Computed values

porous organosilicate glass (SiCOH) with two methyl groups to three Si (modelled as Si27C18O45H54), reaction Si-O + HCl → Si-Cl + H-O of one molecule with one Si-O bond, at one 1.62 Å bond picked as typical, with the attacked Si bonded to 3 O and 1 C, and the leaving O to 2 Si at an angle of 141° to the bond
functional: PBE0-D3(BJ) on r2SCAN+rVV10 geometries
remark: not checked against measurements; the glass is a bond-switching model
insertion energy of the intact molecule from the gas phase to a site beside the bond in the empty glass: -0.35 eV